With rigid-ion Morse (force field), we obtain for Mg2SnGeO6 (R3) (at 2 GPa) (remark: without LO-TO splitting) a highest zone-center phonon frequency of 815 cm-1.